Computed values

K7O2BrCl2 (space group I4/mmm) by r²SCAN+rVV10 → VB1–VB2 splitting 0.00 eV